HfF$_4$(100) plus one HfF$_4$ unit, reaction Hf* + 4 F* + 3 Al(CH3)3(g) → HfF(CH3)3(g) + 3 AlF(CH3)2(g) at the added Hf atom (originally bonded to 6 F), in-plane supercell area: 1.52 nm2 | rev-vdW-DF2//r²SCAN+rVV10 (remark: r2SCAN+rVV10 missed its lab check on which materials etch) | net reaction energy per atom removed 2.13 eV
CoCl2(10-14), reaction Co* + 2 Cl* + 2 HBr(g) → Co vacancy + CoBr2(g) + 2 HCl(g) at a top Co atom (originally bonded to 5 Cl), 1.49 nm² cell | r²SCAN+rVV10 (remark: this method missed its lab check on which materials etch) | net reaction energy per atom removed 2.58 eV
InF$_3$ (bulk) (space group R-3c), etch reaction InF3(s) + 2 HCOOH(g) → InF(HCOO)2(g) + 2 HF(g) | r²SCAN+rVV10 | net reaction energy per atom removed 2.54 eV
F-covered amorphous HfO$_2$ (6.7 F atoms/nm²), reaction Hf* + 4 F* + 4 SiCl4(g) → Hf vacancy + HfCl4(g) + 4 SiFCl3(g) at a top Hf atom (originally bonded to 5 F and 1 O), in-plane supercell area: 1.19 nm2 | ωB97M-V//r²SCAN+rVV10 (remark: r2SCAN+rVV10 missed its lab check on which materials etch; one patch of a glass that a learned potential made; the surface is metastable, as it has a lower form) | net reaction energy per atom removed 3.16 eV
fluorinated α-Al2O3(0001), with 10.2 F per nm², reaction Al* + 3 F* + 3 SiH4(g) → Al vacancy + AlH3(g) + 3 SiH3F(g) at a top Al atom (originally bonded to 3 F and 3 O), in a rebuilt form of the surface, 1.37 nm² cell | ωB97M-V//r²SCAN+rVV10 (remark: r2SCAN+rVV10 missed its lab check on which materials etch; the starting site has a lower form; the surface has many rebuilt forms, and lower ones may exist) | net reaction energy per atom removed 6.32 eV
fivefold site of ScF$_3$(100), reaction Sc* + 3 F* + SiCl4(g) → Sc vacancy + ScF2Cl(g) + SiFCl3(g) at a top Sc atom (originally bonded to 5 F), in-plane supercell area: 1.62 nm2 | rev-vdW-DF2//r²SCAN+rVV10 (remark: r2SCAN+rVV10 missed its lab check on which materials etch; the vacancy's form may be peculiar to r2SCAN+rVV10) | net reaction energy per atom removed 4.72 eV
clean (10$\bar{1}$0)-oriented slab of wurtzite ZnO, reaction Zn* + 2 HCl(g) + PEt3(g) → Zn vacancy holding 2 H + ZnCl2(PEt3)(g) at a top Zn atom (originally bonded to 3 O), in-plane supercell area: 1.34 nm2 | ωB97M-V//r²SCAN+rVV10 (remark: not checked against measurements) | net reaction energy per atom removed -2.39 eV
LaF3(0001), reaction La* + 3 F* + Hacnac(g) → La vacancy + LaF2(acnac)(g) + HF(g) (acnac = 4-iminopent-2-en-2-olate) at a top La atom (originally bonded to 9 F), 1.33 nm² cell | ωB97M-V//r²SCAN+rVV10 (remark: r2SCAN+rVV10 missed its lab check on which materials etch) | net reaction energy per atom removed 6.41 eV
(100) surface of AgCl, reaction Ag* + Cl* + HNMe2(g) → Ag vacancy + Ag(NMe2)(g) + HCl(g) at a top Ag atom (originally bonded to 4 Cl), in-plane supercell area: 1.81 nm2 | RPBE//r²SCAN+rVV10 (remark: r2SCAN+rVV10 missed its lab check on which materials etch; the whole slab distorted, so it may not be the real surface) | net reaction energy per atom removed 2.54 eV
α-AlF3(11-20), reaction Al* + 3 F* + 3 HCl(g) → Al vacancy + AlCl3(g) + 3 HF(g) at a top Al atom (originally bonded to 5 F), 1.39 nm² cell | HSE06-D3(BJ)//r²SCAN+rVV10 (remark: r2SCAN+rVV10 missed its lab check on which materials etch) | net reaction energy per atom removed 4.38 eV
YF3(010), reaction Y* + 3 F* + HNMe2(g) → Y vacancy + YF2(NMe2)(g) + HF(g) at a top Y atom (originally bonded to 8 F), 1.66 nm² cell | RPBE//r²SCAN+rVV10 (remark: r2SCAN+rVV10 missed its lab check on which materials etch) | net reaction energy per atom removed 4.91 eV
non-crystalline AlOF, reaction Al* + 3 F* + 2 Si(CH3)3(OCH3)(g) → Al vacancy + AlF(OCH3)2(g) + 2 SiF(CH3)3(g) at a top Al atom (originally bonded to 4 F and 2 O), rebuilt surface geometry, in-plane cell area 1.39 nm² | ωB97M-V//r²SCAN+rVV10 (remark: r2SCAN+rVV10 missed its lab check on which materials etch; one site of one small amorphous model) | net reaction energy per atom removed 5.33 eV